According to r²SCAN+rVV10, CsAgHfTe3 (Cmcm) (elements: metals) has an energy of the cheapest swap of two unlike atoms of 0.87 eV.